formula & symmetry & case & theory & result & experiment \\
\hline
LuScTa$_2$O$_8$ & No. 3 & (001)-plane biaxial strain: -1.5% & PBEsol & average volume per atom 11.7 Å^3/atom & - \\
Cu$_2$S & No. 96 & +1% uniaxial deformation along [110] & PBEsol & computed electronic band gap 0.58 eV & unstrained Cu2S (phase not stated): band gap 1.2 eV (0 K) \\
CaMgHfGe$_2$ & No. 65 & (001)-plane biaxial strain: +2% & PBE & D(E) averaged from about 0.2 eV below to about 0.2 eV above E$_F$ 0.319 states/eV per atom; energy relative to the unstrained structure 6.780 meV atom⁻¹; average in-plane normal stress (+ tensile, − compressive) 2.363 GPa & - \\
MgMnSeTe & Pm & +1% uniaxial strain along [001] & PET-OMat-S (machine-learned potential) & average volume per atom 23.2 Å^3/atom & - \\